Simulation summary

Calculations on Ba3EuO3Cl3 [R3] (U: 5, valence: 3) with r²SCAN+U, with Eu³⁺ and U = 5 eV yield a position of the highest filled 4f level by r2SCAN+U of -3.7 eV and a position of the lowest empty 4f level by r2SCAN+U of 2.1 eV.

With r²SCAN+U, with Eu³⁺ and U = 5 eV, we obtain for Eu2O2Se [P-3m1, no. 164] (U: 5, valence: 3) a position of the highest filled 4f level by r2SCAN+U of -5.6 eV and a position of the lowest empty 4f level by r2SCAN+U of 0.2 eV.

With r²SCAN+U, with Yb²⁺ and U = 5 eV, we obtain for Yb2ZrS4 [Cmmm] (U: 5, valence: 2) a position of the highest filled 4f level by r2SCAN+U of 1.4 eV.

With r²SCAN+U, with Gd³⁺ and U = 5 eV, we obtain for FeMnGd2C4 [Pmm2, no. 25] (U: 5, valence: 3) a position of the highest filled 4f level by r2SCAN+U of -7.8 eV and a position of the lowest empty 4f level by r2SCAN+U of 3.9 eV.

Calculations on M-ytterbium tantalate (U: 5, valence: 3) with r²SCAN+U, with Yb³⁺ and U = 5 eV yield a position of the highest filled 4f level by r2SCAN+U of -2.8 eV and a position of the lowest empty 4f level by r2SCAN+U of 3.1 eV.

With r²SCAN+U, with Yb²⁺ and U = 5 eV, we obtain for Yb2LuO5B [P2/m, no. 10] (U: 5, valence: 2) a position of the highest filled 4f level by r2SCAN+U of -0.4 eV.

With r²SCAN+U, with Eu³⁺ and U = 5 eV, we obtain for EuLi2BO4 [I-42m, no. 121] (U: 5, valence: 3) a position of the highest filled 4f level by r2SCAN+U of -4.2 eV and a position of the lowest empty 4f level by r2SCAN+U of 1.5 eV.

With r²SCAN+U, with Eu³⁺ and U = 5 eV, we obtain for EuAsO4 (europium arsenate) [I41/amd, no. 141] (U: 5, valence: 3) a position of the highest filled 4f level by r2SCAN+U of -3.3 eV and a position of the lowest empty 4f level by r2SCAN+U of 2.5 eV.

With r²SCAN+U, with Eu³⁺ and U = 5 eV, we obtain for EuAc3O4Se2 [P3m1] (U: 5, valence: 3) a position of the highest filled 4f level by r2SCAN+U of -5.2 eV and a position of the lowest empty 4f level by r2SCAN+U of 0.5 eV.

Calculations on Eu2O5C [Cmcm, no. 63] (U: 5, valence: 3) with r²SCAN+U, with Eu³⁺ and U = 5 eV yield a position of the highest filled 4f level by r2SCAN+U of -3.6 eV and a position of the lowest empty 4f level by r2SCAN+U of 2.2 eV.

With r²SCAN+U, with Yb³⁺ and U = 5 eV, we obtain for Y2YbO4Cl [P4/mmm, no. 123] (U: 5, valence: 3) a position of the highest filled 4f level by r2SCAN+U of -3.4 eV and a position of the lowest empty 4f level by r2SCAN+U of 2.7 eV.

Calculations on GdC6 [R-3m, no. 166] (U: 5, valence: 3) with r²SCAN+U, with Gd³⁺ and U = 5 eV yield a position of the highest filled 4f level by r2SCAN+U of -8.8 eV and a position of the lowest empty 4f level by r2SCAN+U of 3.0 eV.

With r²SCAN+U, with Eu³⁺ and U = 5 eV, we obtain for NaEu2BiO6 [R3] (U: 5, valence: 3) a position of the highest filled 4f level by r2SCAN+U of -3.2 eV and a position of the lowest empty 4f level by r2SCAN+U of 2.4 eV.

Calculations on Sm3PbC [Pm-3m] (U: 8, valence: 3) with r²SCAN+U, with Sm³⁺ and U = 8 eV yield a position of the highest filled 4f level by r2SCAN+U of -7.8 eV and a position of the lowest empty 4f level by r2SCAN+U of 1.3 eV.

Calculations on NbAlEuNaO6 [Cm, no. 8] (U: 5, valence: 3) with r²SCAN+U, with Eu³⁺ and U = 5 eV yield a position of the highest filled 4f level by r2SCAN+U of -4.5 eV and a position of the lowest empty 4f level by r2SCAN+U of 1.2 eV.

With r²SCAN+U, with Yb²⁺ and U = 5 eV, we obtain for Yb2BO3F [Amm2, no. 38] (U: 5, valence: 2) a position of the highest filled 4f level by r2SCAN+U of 2.8 eV.